At the r²SCAN+rVV10 level, the reaction Cl* + SiMe3* → SiMe3Cl (ligand's removal by a reducing agent's fragment; following SiMe3Cl → SiMe3* + Cl*; the grafted Si is bonded to three Cu of the surface) on bare Cu(111) (0.88 nm² cell) (remark: not checked against measurements) shows a reaction energy (to the separated products) of 1.04 eV, a reaction energy (to the adsorbed products, before desorption) of 0.47 eV and a desorption energy of the gaseous product of 0.57 eV.

According to DFT-r2SCAN, an O atom (neighbours Zn at 1.87 Å (which has 4 O), Zn at 1.93 Å (4 O), In at 2.09 Å (6 O); 2.57 Å from the defect) at interstitial H (charge 0; as H on metal; nearest metals Zn at 1.7 Å, Zn at 1.9 Å, In at 2.7 Å, Ga at 2.9 Å and Ga at 3.1 Å) in a-InGaZnO₄ obtained at a quenching rate of 270 K ps⁻¹ (remark: a learned potential made the glass; the structure isn't a minimum in HSE06; this form is never the stable one in HSE06) has a net s spin on the atom (in its PAW sphere) of 0.002 electrons and a net p spin on the atom (in its PAW sphere) of 0.099 electrons.

According to rev-vdW-DF2, the reaction Mo(CH2CHCH2)Cp(CO)2* → Mo(CH2CHCH)Cp(CO)2* + H* on Mo(110) precovered with 1.7 CH2CHCH2 per nm² (lateral cell area: 1.75 nm²) (remark: this method missed its lab check on clean surfaces' barriers) has an energy of the transition state relative to the gas-phase reactant of -4.32 eV and an energy of the transition state less that on the clean surface, both relative to the gas of 0.06 eV.

At the r²SCAN-D4//ωB97X-D3(BJ) level, the gas-phase electron-impact dissociative ionization e + CuHF → CuH⁺ + F + 2e (remark: not checked against measurements) shows a thermochemical threshold energy at 0 K of 12.97 eV.

According to one-shot HSE06 on r²SCAN+rVV10 orbitals and geometries, a free-standing (011) film of 8 cation layers cut from polar orthorhombic (Pca21) ZrO2 (polar axis c, with 1 × (O²⁻ added on the positive face and O²⁻ taken off on the negative face) per 38 Å² cell) (remark: not checked against measurements; it may have no barrier to the lower form; only metastable; the k-mesh can miss a band edge) has an ionisation energy (polarization's positive face) of 7.68 eV, an ionisation energy (polarization's negative face) of 6.25 eV, an electron affinity (polarization's positive face) of 2.87 eV, an electron affinity (polarization's negative face) of 1.43 eV and a theoretical band gap (counting any surface states) of 4.8 eV.

At the RPBE//rev-vdW-DF2 level, SiClCH₃/Ti₅Si₃(0001) with mixed Si/Ti termination (remark: the same calculation in rev-vdW-DF2 missed its lab check; its magnetic state may differ from rev-vdW-DF2's; the program warned about an electronic state; some starts fell apart, so it may be short-lived) shows a formation energy (against CH4(g), SiH4(g), HCl(g) and H2(g)) of -1.24 eV.

At the binary-encounter-Bethe (BEB) theory on Hartree-Fock orbitals with an ωB97M-V threshold level, gaseous VMe3 (name: trimethylvanadium) (remark: not checked against measurements; Hartree-Fock's electronic state may differ from DFT's) shows an electron-impact ionization rate coefficient (Maxwellian electrons, kT = 2 eV) of 5.6e-16 m³/s, an electron-impact ionization rate coefficient (Maxwellian electrons, kT = 3 eV) of 3.7e-15 m³/s, an electron-impact ionization rate coefficient (Maxwellian electrons, kT = 5 eV) of 2.1e-14 m³/s and an electron-impact ionization rate coefficient (Maxwellian electrons, kT = 10 eV) of 1e-13 m³/s.

At the optB88-vdW//rev-vdW-DF2 level, the reaction 3 Mo(PF3)6(g) + 2 SiH2I2(g) → Mo3Si(s) + SiI4(g) + 18 PF3(g) + 2 H2(g) (remark: this method missed its lab check, putting depositions too far uphill) shows an electronic reaction energy of 8.27 eV, a reaction free energy with each gas at 1 bar (200 °C) of -5.26 eV, a reaction free energy with each gas at 1 bar (300 °C) of -7.80 eV and a reaction free energy with each gas at 1 bar (400 °C) of -10.29 eV.

According to r²SCAN-D4//ωB97X-D3(BJ), the gas-phase dissociative ionization e⁻ + ZnEtCl → ZnEt + Cl⁺ + 2 e⁻ (remark: not checked against measurements) has a thermochemical threshold energy at 0 K of 17.63 eV.

According to r²SCAN+rVV10, ZrO₂:(Sc,Nb) in the polar Pca2₁ phase, on 6.25% and 6.25% of cation sites respectively (stress-free, one Zr₂₈Sc₂Nb₂O₆₄ SQS, homogeneous ferroelectric reversal along the tetragonal-mediated path) has a volume per cation site (at the transition state) of 33.77 Å³ and a theoretical band gap (at the transition state) of 3.8 eV.

According to RPBE//rev-vdW-DF2, the breakup of the adsorbed rhodium complex Rh(cyclo[CCHCHCHCH])(C₂H₄)₂ into surface-bound Rh(C₂H₄)₂ and cyclo[CCHCHCHCH] fragments on RhAl(110) terminated by aluminum and rhodium (remark: this method puts whole depositions too far uphill) has a reaction energy (each species adsorbed separately) of -0.32 eV.

According to DFT-PBEsol, the band of the bend of OH bonded to two Al (the higher in wavenumber of 2 such; one mode per cell) at the reacting site before the step O-H* + SiH3(NSi2H6) → O-SiH3* + disilazane on hydroxylated α-Al₂O₃(0001) (15.3 bridging OH/nm²) (A_cell = 1.4 nm²) (remark: not checked against measurements; rough, from few k-points) has an infrared intensity (per cell, summed over both in-plane directions) of 51 km/mol.

According to r²SCAN+rVV10, GeH₄ on the siloxane-terminated α-quartz SiO₂(0001) surface (non-dissociative adsorption, θ = 0.70 nm⁻²) has a net Bader charge on the adsorbate of 0.01 e and a vacuum level shift on adsorption of 0.02 eV.

At the harmonic transition-state theory on RPBE//rev-vdW-DF2 level, the reaction SiH2N(C(CH3)(NCH3))(CH3)* → Me-amd* + SiH2* on Ru(10-15) (Me-amd: N,N'-dimethylacetamidinate) (remark: further bonds break past the saddle) shows a log10 of the forward rate constant in s⁻¹ (200 °C) of 13.0, a log10 of the forward rate constant in s⁻¹ (300 °C) of 13.1, a log10 of the forward rate constant in s⁻¹ (400 °C) of 13.1 and a log10 of the backward rate constant in s⁻¹ (300 °C, per site at unit coverages) of 6.4.

According to LC-ωPBE-D3(BJ)/SMD//B3LYP-D4, the aqueous cleavage of the Si-N bond of Si(NH2)3-N(SiH3)2 (a cluster model of silicon nitride) by HF with acetic acid (3 further explicit waters, etchant at 1 mol/L, its parts already together, associative path) (remark: this method missed its lab check) has a Gibbs energy of the fourth intermediate relative to the separated reactants (adduct, 25 °C) of -64.0 kJ/mol, a Gibbs energy of the fifth transition state relative to the separated reactants (H transfer, 25 °C) of -48.8 kJ/mol, a Gibbs energy of the fifth intermediate relative to the separated reactants (adduct, 25 °C) of -59.2 kJ/mol, a Gibbs energy of the sixth transition state relative to the separated reactants (Si-N breaks, 25 °C) of -34.6 kJ/mol and a Gibbs energy of the product complex relative to the separated reactants (25 °C) of -113.8 kJ/mol.

According to r²SCAN+rVV10, the etch step (*N)2(*NH)HfF + H2O(g) → (*N)2HfF(OH)···*NH2 (H2O adding across the Hf-N back bond (to *NH); Hf in place of the reacting Si atom; the site also has a dative bond to *NH) on NH₂/NH-terminated β-Si₃N₄(0001) (6.0 NH₂/nm², 6.0 NH/nm²) (1.50 nm² slab model) (remark: charges from the smooth valence density) has a Bader charge of the reacting Hf atom at the transition state of 2.52 e, a Bader charge of the reacting N atom at the transition state of -1.79 e, a Bader charge of the reacting O atom at the transition state of -1.32 e and a Bader charge of the reacting H atom at the transition state of 0.59 e.